First-principles data

HfWSi [Pnma], Sb substituting for Si, 1 in 8 by DFT (r2SCAN) -> lattice constant a 6.946 Å, lattice constant b 3.540 Å, lattice constant c 8.205 Å, mean distance from the doped site to its 9 nearest neighbours 2.789 Å, change in volume per atom 2.380 %
La4Ti2Zn2Bi3AsO4 [Fmm2, orthorhombic] by r2SCAN+D3(BJ) (remark: doubtful: it includes the strain energy of another functional's geometry) -> formation energy -1.91 eV/atom
SnTaNbO6 [Cm], neutral O vacancy (site 4 of 6), 27-atom cell, from the pure elements by hybrid DFT (HSE06) -> formation energy 4.79 eV
2H-NbS2 [P63/mmc], Li substituting for Nb, 1 in 8 by r2SCAN+D3(BJ) -> lattice constant a 3.343 Å, lattice constant c 11.80 Å, mean distance from the doped site to its 6 nearest neighbours 2.533 Å, change in volume per atom -0.460 %
CaPtAl [P4/nmm], (100) surface, 8.4 Å film by MACE-MPA-0 (machine-learned potential) -> surface energy 0.94 J/m2
RbPdF6 [R-3m, rhombohedral], (11-20) surface plane, slab thickness = 7.7 Å by DFT (r2SCAN) -> surface energy 0.12 J/m2
PdAuNiSn2 [P3m1, trigonal], (11-20) surface plane, slab thickness = 8.7 Å by DFT (PBEsol) (remark: doubtful) -> density of states within about 0.2 eV of the Fermi level 0.521 states/eV per atom
L12 Ni3Fe, (311) surface plane, slab thickness = 6.3 Å by SevenNet-l3i5 (machine-learned potential) -> surface energy 2.43 J/m2
Fe6CoPt2Ni [P4mm, tetragonal], Cu-on-Fe substitution (next to 4 Fe and 8 Pt), 16.7% Cu doping by DFT (PBEsol) -> lattice constant a 2.739 Å, lattice constant c 15.97 Å, mean distance from the doped site to its 12 nearest neighbours 2.674 Å, change in volume per atom -0.421 %
Ag3AsS4 [Pmn21, orthorhombic], Cd-on-Ag substitution (site 2 of 2), 1 out of 12 by hybrid DFT (HSE06) -> calculated gap between filled and empty levels 0.000 eV
NiWO4 [P2/c, monoclinic], Sb-on-Ni substitution, 1 out of 4 by DFT (r2SCAN) (remark: not the ground state; doubtful) -> substitution energy 2.21 eV
SrPtZn [Pnma], Cd substituting for Zn, 25% Cd by hybrid DFT (HSE06) -> density of states within about 0.4 eV of the Fermi level 0.297 states/eV per atom
Ru2Co [P-6m2, hexagonal], (11-20) surface plane, slab thickness = 6.6 Å by r2SCAN+rVV10 (remark: doubtful: it includes the strain energy of another functional's geometry) -> surface energy 3.27 J/m2
BaScAgS2Se [Cmcm] by MACE-MPA-0 (machine-learned potential) -> formation energy -1.46 eV/atom
RuGeSi [P4/nmm], (001) surface, 10.7 Å film by BLYP -> surface energy 0.56 J/m2
Sr2UNiO6 [Fm-3m, cubic] by PBEsol+U -> bulk modulus 138 GPa